Within r²SCAN+rVV10, the reaction O-In(acac)2* + H2O → O-In(OH)(acac)* + Hacac (co-reactant's ligand exchange; following O-H* + In(acac)3 → O-In(acac)2* + Hacac; the grafted In is bonded to one O and one OH of the surface) on α-cristobalite SiO$_2$(101) with a single-silanol density of 4.9 nm⁻² (calculated in a cell of 1.63 square nanometers) is found to have a zero-point energy correction to the activation barrier from the adsorbed state of -0.15 eV, a ZPE contribution to the barrier height measured from the separated reactants of -0.03 eV, a vibrational zero-point contribution to the adsorption energy ΔE$_{ads}$ in the pre-reaction complex of 0.12 eV and a change in zero-point energy from isolated reactants to isolated products of 0.07 eV.
Within r²SCAN+rVV10, the etch step I(g) → I (on its neighbour Ge), with the surface's Ge-Ge (the named bond) parted, and Ge-H formed (the first reaction of I• near the Ge-Ge dimer bond of (*Ge)2(*GeH)GeI) on dimer-reconstructed Ge(100)-(2×1) surface with each dimer atom capped by one H (simulation cell with a 1.28 nm² cross-section parallel to the surface) is found to have a zero-point correction to the activation barrier from the adsorbed state of -0.01 eV.
The etch step CHF3(g) → CHF2 (on 1 Al and 1 O) + F (on 1 Al) (CHF3 breaking its C-F bond) on clean alpha-Al$_2$O$_3$ (1$\bar{1}$02) (computational cell spanning 1.22 nm² in the surface plane) was studied in r²SCAN+rVV10, where its ZPE correction to the activation energy from the adsorbed state equals -0.07 eV, its zero-point vibrational energy (ZPVE) contribution to the transition state energy relative to isolated reactants equals -0.04 eV, its ZPE(adsorbed reactant state) − ZPE(separated reactants) equals 0.03 eV and its ΔE$_{ZPE}$ for forming the product from the separated reactants equals 0.02 eV.
Within r²SCAN+rVV10, the reaction N-H* + Cu(hfac)2 → N-Cu(hfac)* + Hhfac (first ligand exchange) on β-Si3N4(0001) with 6.0 NH2 and 6.0 NH per nm² (1.50 nm² cell) is found to have a zero-point energy correction to the activation energy from the adsorbed state of -0.06 eV, a zero-point vibrational energy (ZPVE) correction to the TS energy, relative to the separated reactants of -0.07 eV, a change in the pre-reaction adsorption energy on including ZPE of -0.01 eV and a zero-point vibrational energy (ZPVE) correction to the reaction energy between separated reactants and separated products of -0.02 eV.
Within r²SCAN+rVV10, the etch step (*Br)(*P)InBr2 → the surface without it + InBr3(g) (InBr3 leaving; once the site has reacted with 3 Br2) on bare InP(110) (1.47 nm² cell) (remark: it's only for a move to another site; the saddle may be that of another motion) is found to have a change in zero-point energy from initial state to transition state of -0.01 eV.
Within r²SCAN+rVV10, the reaction F* + H* → HF (ligand's removal by adsorbed hydrogen; following HF → F* + H*) on unpassivated Ta(110) surface (cell cross-section 1.23 nm² parallel to the surface) is found to have a change in activation barrier due to zero-point energy of -0.08 eV and a ΔZPE of reaction (to separated products) of 0.02 eV.
The etch step (*Ge)2(*SiH)Ge• + COF2(g) → (*Ge)2(*SiH)GeF + COF(g) (the dangling bond taking F from COF2) on hydrogen-passivated Si$_{0.5}$Ge$_{0.5}$(100)-2×1 surface with a single H bonded to every dimer atom (computational cell spanning 1.22 nm² in the surface plane) was studied in r²SCAN+rVV10 (remark: one random arrangement of the alloy), where its ZPE correction to the activation energy from the adsorbed state equals -0.08 eV, its zero-point vibrational energy (ZPVE) contribution to the transition state energy relative to isolated reactants equals -0.07 eV, its ZPE(adsorbed reactant state) − ZPE(separated reactants) equals 0.01 eV and its zero-point contribution to ΔE$_{rxn}$ from separated reactants to separated products equals -0.10 eV.
Within r²SCAN+rVV10, the reaction O-H* + O-GaMe2* → (O)2GaMe* + CH4 (later ligand exchange; following O-H* + GaMe3 → O-GaMe2* + CH4; the grafted Ga is bonded to two O of the surface) on hydroxylated monoclinic HfO$_2$(001), with 7.6 bridging OH per nm² (calculated in a cell of 1.06 square nanometers) is found to have a ΔE$_{ZPE}$ for the activation barrier of -0.10 eV.